Simulation summary

K3CaPu2O9 [#8] was studied in r2SCAN+U, where its heat of formation equals -2.52 eV atom⁻¹. Within r²SCAN, Au3GaSi [Cmcm] is found to have a heat of formation of 0.02 eV atom⁻¹. CsNaAg2Cl4 [I222] was studied in r2SCAN+rVV10, where its heat of formation equals -1.40 eV atom⁻¹. BaPd2Se4 [#11] was studied in r2SCAN+rVV10, where its heat of formation equals -0.93 eV atom⁻¹. ScIr3B [#221] was studied in r²SCAN, where its heat of formation equals -0.70 eV atom⁻¹. Within r²SCAN, NbNi9Ge2 [P4/mmm] is found to have a heat of formation of -0.25 eV atom⁻¹. Y2TiAu3Al4 [#115] was studied in r²SCAN, where its heat of formation equals -0.67 eV atom⁻¹. Within r²SCAN, TmZn3P3 [#194] is found to have a heat of formation of -0.74 eV atom⁻¹. Rb2Pu2F7 [#65] was studied in r²SCAN, where its heat of formation equals -3.57 eV atom⁻¹. BaNiPtAl5 [Imm2] was studied in r²SCAN, where its heat of formation equals -0.67 eV atom⁻¹. Ta4Mn3Co [#47] was studied in r²SCAN, where its heat of formation equals -0.14 eV atom⁻¹. Within r2SCAN+rVV10, LaSnS [P4/nmm] is found to have a heat of formation of -1.66 eV atom⁻¹. C11H19Cl4N3O2Sn [#2] was studied in r2SCAN+rVV10, where its heat of formation equals -0.38 eV atom⁻¹. Within r2SCAN+rVV10, ordered Sn0.5Ge0.5Cl2 [#12] is found to have a heat of formation of -0.99 eV atom⁻¹. Within r2SCAN+U, LiCu2BP2O8(OH)2 [#15] is found to have a heat of formation of -1.97 eV atom⁻¹. BiCrPoO6 [#163] was studied in r²SCAN, where its heat of formation equals -1.38 eV atom⁻¹. U2Os2Zn [#71] was studied in r²SCAN, where its heat of formation equals -0.20 eV atom⁻¹. Zr3Ru2Cu [#123] was studied in r²SCAN, where its heat of formation equals -0.51 eV atom⁻¹. Within r²SCAN, Nb5Mo5Si6 [#8] is found to have a heat of formation of -0.52 eV atom⁻¹. Within r²SCAN, YCu2Au4 [#139] is found to have a heat of formation of -0.40 eV atom⁻¹. Within r2SCAN+rVV10, Rb3Ce2BiSe6 [#12] is found to have a heat of formation of -1.65 eV atom⁻¹. Within r2SCAN+U, YFeGe2O7 [C2/m] is found to have a heat of formation of -2.36 eV atom⁻¹. Within r2SCAN+rVV10, SrCmI4 [#15] is found to have a heat of formation of -1.65 eV atom⁻¹. Rb2MnPdBr6 [#225] was studied in r2SCAN+U+rVV10, where its heat of formation equals -1.28 eV atom⁻¹. Within r²SCAN, LaMg2InSn [I4mm] is found to have a heat of formation of -0.50 eV atom⁻¹. Ti3MoNi [#63] was studied in r²SCAN, where its heat of formation equals -0.21 eV atom⁻¹. Within r²SCAN, Sr2Au4ZnGe3 [#115] is found to have a heat of formation of -0.54 eV atom⁻¹. Within r²SCAN, HfMnSi2 [#55] is found to have a heat of formation of -0.61 eV atom⁻¹. Within r²SCAN, YPd4Sn [#12] is found to have a heat of formation of -0.68 eV atom⁻¹. Within r²SCAN, BaRhSn3 [#107] is found to have a heat of formation of -0.65 eV atom⁻¹. Within r²SCAN, Ca3Ce2PuP6 [#12] is found to have a heat of formation of -1.48 eV atom⁻¹. Within r²SCAN, Ba2Al7Ge [P-4m2] is found to have a heat of formation of -0.29 eV atom⁻¹.